DFT results

DFT (r2SCAN) run on rhombohedral Ba2Pt6InAs (R-3m, no. 166) finished: absorption cross section per particle volume (C_abs/V) for a small sphere immersed in water, 400 to 700 nm = 17 μm²/μm³, absorption cross section per particle volume (C_abs/V) for a small sphere immersed in water, 700 to 1350 nm = 5.7 μm²/μm³
DFT (r2SCAN) run on CaMg2Ga4 (C2/c) finished: Ga–Ga nearest-neighbor distance = 2.48 Å, shortest Mg–Ga distance = 2.79 Å, shortest Ca–Ga distance = 3.19 Å
hybrid DFT (HSE06) run on monoclinic C10H16N2O3S4 (C2/c, no. 15) finished: computed band-gap energy = 3.79 eV
DFT (r2SCAN) run on rhombohedral Ba6Os2ON6 (R-3, no. 148) finished: logarithmic derivative of the magnetic moment with respect to volume = 0.00, K = 58.6 GPa
DFT (r2SCAN) run on orthorhombic Ti3CrRh2 (Cmmm, no. 65) finished: worst-axis ρ_0λ = 29.4 ×10⁻¹⁶ Ω m²
r²SCAN+rVV10 run on rhombohedral ThPu2I6 (R3m, no. 160) finished: cell volume per atom = 37.6 Å³/atom
DFT (r2SCAN) run on BaAgAu2Zn (I-4m2) finished: density of states at the Fermi energy = 0.46 per eV per atom
DFT (r2SCAN) run on RuCu2Zn8 (C2/m) finished: shortest Cu–Zn distance = 2.56 Å, Zn–Zn nearest-neighbor distance = 2.61 Å, shortest Ru–Zn distance = 2.64 Å
r²SCAN shifted to the HSE06 gap+SOC run on RbBiGeS4 (P21/c) finished: static index of refraction (electronic only) = 2.55, ε_∞ = 6.52, real refractive index (589 nm) = 2.88, Δn(λ → ∞) = 0.166, refractive-index anisotropy at 589 nm = 0.272, energy at which direct absorption first reaches 1 per micrometre = 2.35 eV
r²SCAN+rVV10 run on rhombohedral Sr2RhP (R3m, no. 160) finished: real part ε_1 of the complex permittivity for 633 nm light = -1.2, imaginary part of the dielectric function at 633 nm = 5.2
r²SCAN+U run on trigonal NiTa2O6 (P321, no. 150) finished: in-plane (ab) hole effective mass = 2.2 mₑ, hole effective mass along the c axis = 1.8 mₑ
DFT (r2SCAN) run on orthorhombic Lu2S3 (Pnma, no. 62) finished: hole effective mass along the c axis = 0.45 mₑ, effective hole mass parallel to a = 0.89 mₑ, b-axis hole mass m_h,b = 1.7 mₑ